Calculated properties

According to vdW-DF-cx, Sc3Cu2Ga3 in Cmcm has a density of states within about 0.4 eV of the Fermi level of 0.659 states/eV per atom.
At the GGA-PBEsol level, a neutral Sr vacancy in SrHfB2C2 in P-3m1 (24-atom cell) shows a density of states within about 0.4 eV of the Fermi level of 0.232 states/eV per atom.
According to HSE, a substitutional Si impurity at the As site (Si$_{\mathrm{As}}$) (9-fold site) in ScRh$_{6}$As$_{4}$ in No. 187 (sublattice concentration 1/12) has a density of states within about 0.4 eV of the Fermi level of 0.382 states/eV per atom.
According to r²SCAN, the neutral H interstitial (H$_{\mathrm{i}}$) in La$_{2}$AsTe in No. 166 (28-atom supercell) has a density of states within about 0.4 eV of the Fermi level of 0.374 states/eV per atom.